First-principles data

At the MS0 level, BaSrCl4 [P4/mmm] shows a mixing energy relative to SrCl2 and BaCl2 in the Fm-3m structure of 7.833 meV per atom.